| Compound | Space group | Case | Method | Remark | Electron band mass [m_0] |
|---|---|---|---|---|---|
| PbTi2SnO6 | P4mm | +1.5% biaxial strain in the (110) plane | PBEsol | doubtful | 0.94 |
| NaLaHfSnO6 | I-4 | +0.8% uniaxial strain along [110] | MS2 | - | 0.61 |